Calculated properties

| Compound | Space group | Case | Method | Remark | Result |
|---|---|---|---|---|---|
| Ga5P3Se3 | Pm | Cl substituting for Se (3-fold site), 1 in 9 | PBEsol | - | theoretical largest energy gap near the Fermi level 0.564 eV; theoretical gap between the highest occupied and lowest unoccupied levels 0.000 eV |
| monoclinic Ga₃AlSeTe₅(010) surface | Cm | slab thickness = 4.1 Å | GAM | doubtful: it includes the strain energy of another functional's geometry | surface energy per unit area 0.2 J/m2 |